Computed values

[r²SCAN] ScZr2Ni2(100) surface (P4/mbm), 14.5 Å thick film: surface formation energy = 1.8 J/m²